Compound & Symmetry & Case & Theory & Remark & Surface energy σ [J/m^2] \\
\hline
Y2RuCo & Fm-3m & (110) surface, 11.8 Å film & r²SCAN & doubtful: the reference from which the result counts may be unsound & 1.2 \\
AlCu3Ti2(10-10) surface & P6_3/mmc & 12.8 Å thick & r²SCAN+D3(BJ) & doubtful: it includes the strain energy of another functional's geometry & 2.4 \\